First-principles data

Formula, Space group, Method, Result
CaFeSb2O6, "R3, no. 146", HSE12s, calculated band gap 2.07 eV
Mo3TaSe4Te4, "Pm, no. 6", rev-vdW-DF2, formation energy -0.48 eV/atom
AuPb4P2, C2/m, PBEsol, volume 26.9 Å³/atom
WCo4Al3, "I4/mmm, no. 139", TM, volume 11.9 Å³/atom